Simulation summary

| Formula | Space group | System | Functional | Remark | Result |
|---|---|---|---|---|---|
| an extra Mo atom in amorphous Ti35Al15N50 | - | relaxed from the largest voids, mean over sites | PBEsol on r2SCAN geometries | not checked against measurements; a learned potential made the glass | solution energy (against bulk Mo) 0.74 eV |
| SiO₂ glass | - | one NO molecule, at the minimum-energy site of one simulation cell, centre 3.14 Å from the closest atom of the guest-free glass, closest contact N···O = 2.99 Å | r2SCAN on r2SCAN+rVV10 geometries | not checked against measurements; a learned potential made the glass; the search can miss sites where the gas takes an electron or reacts | solution energy (from the free gas, negative if bound) -0.16 eV |
| cubic Pd | Fm-3m, #225 | Nᵢ, most stable site with zero-point energy, N next to 6 Pd, N taken from N2 gas | r²SCAN | this method missed its lab check on heats of solution; run without spin, though r2SCAN would give the crystal moments | solution energy (with zero-point energy) 1.31 eV |
| cubic RuTi | Pm-3m, #221 | W_Ti | PBEsol on r2SCAN geometries | not checked against measurements | solution energy (against bulk W and bulk Ti) 1.75 eV |
| cubic TaC | Fm-3m, #225 | Al_Ta | optB86b-vdW on r2SCAN geometries | not checked against measurements | solution energy (against bulk Al and bulk Ta) 1.62 eV |
| K_i in a-SiCN:H ([H] = 39 at.%) | - | charge state +1, E_F at midgap, averaged over the lowest-energy site of each cell | r²SCAN | not checked against measurements; the glass is a bond-switching model; the glass settled further in some cells | solution energy (against bulk K) -0.76 eV; solution energy (against a free K atom) -1.60 eV |
| Ni3Al | Pm-3m | interstitial F, most stable site, F next to 1 Al and 3 Ni, F taken from F2 gas | PBEsol on rescaled r2SCAN geometries | not checked against measurements; run without spin, though r2SCAN would give the crystal moments | solution energy (without zero-point energy) 1.04 eV; solution energy (with zero-point energy from r2SCAN) 1.09 eV |
| Al₂SiO₅ glass | - | one triplet O2 molecule, min.-energy site, 1 cell, d(center–nearest atom) = 2.53 Å in pristine glass, min. contact d(O···O) = 2.70 Å | rev-vdW-DF2 on r2SCAN+rVV10 geometries | not checked against measurements; a learned potential made the glass; the search can miss sites where the gas takes an electron or reacts | solution energy (from the free gas, negative if bound) 0.04 eV |